| Compound | Space group | Theory | Result |
|---|---|---|---|
| Sr$_2$IrZn | Amm2 | DFT (r2SCAN) | nearest neighbours (Ir–Zn) 2.48 Å; nearest neighbours (Sr–Ir) 3.13 Å; nearest neighbours (Sr–Zn) 3.13 Å |
| Ti4RhPd | P4/mmm | DFT (r2SCAN) | nearest neighbours (Ti–Rh) 2.68 Å; nearest neighbours (Ti–Pd) 2.73 Å |
| CsRbAu$_2$O$_2$ | Amm2 | r²SCAN+rVV10 | nearest neighbours (Au–O) 2.02 Å; nearest neighbours (Cs–O) 2.89 Å; nearest neighbours (Rb–O) 2.89 Å |
| Rb$_2$Ge$_3$Br$_8$ | C2/m | r²SCAN+rVV10 | nearest neighbours (Ge–Br) 2.69 Å; nearest neighbours (Rb–Br) 3.36 Å |